Simulation summary

Ti-Pd-Co-Cu compound Ti<sub>8</sub>Pd<sub>2</sub>CoCu in C2/m by DFT (PBEsol) (remark: doubtful: it relaxed to a cell whose proportions differ from the given one's by over 8%) → cell volume per atom 15.0 A^3/atom